Ta4NiP (space group P4/mcc) | DFT-r2SCAN | intraband plasma frequency Ω$_p$: 3.2 eV | root mean square electron velocity on the Fermi surface: 0.31 ×10⁶ m/s | total DOS at the Fermi level (both spins): 0.63 per eV per atom | λ: 0.49 | electron–phonon transport coupling constant λ$_{tr}$: 0.54 | median phonon energy weighted by α_tr²F(ω)/ω: 15 meV
CaPdPb (space group P-62m) | PBEsol with spin–orbit coupling | intraband plasma frequency Ω$_p$: 3.1 eV | root mean square electron velocity on the Fermi surface: 0.46 ×10⁶ m/s | logarithmic average phonon frequency ω$_{log}$: 8.7 meV | α²F(ω)/ω-weighted RMS phonon energy: 12 meV | λ⟨(ħω)²⟩: 45 meV² | median phonon energy weighted by α²F(ω)/ω: 8.8 meV
TmCoSi$_2$ (space group Cmcm) | DFT-r2SCAN | intraband plasma frequency Ω$_p$: 4.9 eV | root mean square electron velocity on the Fermi surface: 0.58 ×10⁶ m/s | total DOS at the Fermi level (both spins): 0.41 per eV per atom | λ: 0.46 | electron–phonon transport coupling constant λ$_{tr}$: 0.46 | median phonon energy weighted by α_tr²F(ω)/ω: 18 meV
Zr$_{10}$Ge$_6$C (space group P-31m) | DFT-r2SCAN | intraband plasma frequency Ω$_p$: 2.3 eV | root mean square electron velocity on the Fermi surface: 0.30 ×10⁶ m/s | total DOS at the Fermi level (both spins): 0.43 per eV per atom | λ: 0.37 | electron–phonon transport coupling constant λ$_{tr}$: 0.39 | median phonon energy weighted by α_tr²F(ω)/ω: 16 meV
Ti$_6$CN$_5$ (space group C2/m) | DFT-r2SCAN | intraband plasma frequency Ω$_p$: 5.4 eV | root mean square electron velocity on the Fermi surface: 0.56 ×10⁶ m/s | total DOS at the Fermi level (both spins): 0.34 per eV per atom | λ: 0.52 | electron–phonon transport coupling constant λ$_{tr}$: 0.63 | median phonon energy weighted by α_tr²F(ω)/ω: 35 meV
L12 Ni$_3$Sn | PBEsol with spin–orbit coupling | intraband plasma frequency Ω$_p$: 1.7 eV | root mean square electron velocity on the Fermi surface: 0.13 ×10⁶ m/s | logarithmic average phonon frequency ω$_{log}$: 15 meV | α²F(ω)/ω-weighted RMS phonon energy: 18 meV | λ⟨(ħω)²⟩: 34 meV² | median phonon energy weighted by α²F(ω)/ω: 17 meV
Ru$_4$RhAl$_5$ (space group P4/mmm) | DFT-r2SCAN | intraband plasma frequency Ω$_p$: 6.6 eV | root mean square electron velocity on the Fermi surface: 0.57 ×10⁶ m/s | total DOS at the Fermi level (both spins): 0.67 per eV per atom | λ: 0.35 | electron–phonon transport coupling constant λ$_{tr}$: 0.37 | median phonon energy weighted by α_tr²F(ω)/ω: 20 meV
TaSi$_2$ (tantalum disilicide) (space group I4/mmm) | DFT-r2SCAN | intraband plasma frequency Ω$_p$: 5.9 eV | root mean square electron velocity on the Fermi surface: 0.86 ×10⁶ m/s | logarithmic average phonon frequency ω$_{log}$: 26 meV | α²F(ω)/ω-weighted RMS phonon energy: 31 meV | λ⟨(ħω)²⟩: 300 meV² | median phonon energy weighted by α²F(ω)/ω: 32 meV [experiment: TaSi2 (P6222): plasma energy = 3.45 eV (optical)]
V$_3$Rh (space group Pm-3n) | DFT-r2SCAN | intraband plasma frequency Ω$_p$: 3.8 eV | root mean square electron velocity on the Fermi surface: 0.39 ×10⁶ m/s | logarithmic average phonon frequency ω$_{log}$: 25 meV | α²F(ω)/ω-weighted RMS phonon energy: 27 meV | λ⟨(ħω)²⟩: 200 meV² | median phonon energy weighted by α²F(ω)/ω: 26 meV
LaPtSn (space group P-62m) | DFT-r2SCAN | intraband plasma frequency Ω$_p$: 2.1 eV | root mean square electron velocity on the Fermi surface: 0.39 ×10⁶ m/s | total DOS at the Fermi level (both spins): 0.25 per eV per atom | λ: 0.18 | electron–phonon transport coupling constant λ$_{tr}$: 0.20 | median phonon energy weighted by α_tr²F(ω)/ω: 9.2 meV
D022 titanium trialuminide | DFT-r2SCAN | intraband plasma frequency Ω$_p$: 4.4 eV | root mean square electron velocity on the Fermi surface: 0.54 ×10⁶ m/s | logarithmic average phonon frequency ω$_{log}$: 31 meV | α²F(ω)/ω-weighted RMS phonon energy: 34 meV | λ⟨(ħω)²⟩: 190 meV² | median phonon energy weighted by α²F(ω)/ω: 33 meV
La2InGe2 (space group P4/mbm) | DFT-r2SCAN | intraband plasma frequency Ω$_p$: 3.2 eV | root mean square electron velocity on the Fermi surface: 0.47 ×10⁶ m/s | logarithmic average phonon frequency ω$_{log}$: 11 meV | α²F(ω)/ω-weighted RMS phonon energy: 13 meV | λ⟨(ħω)²⟩: 90 meV² | median phonon energy weighted by α²F(ω)/ω: 11 meV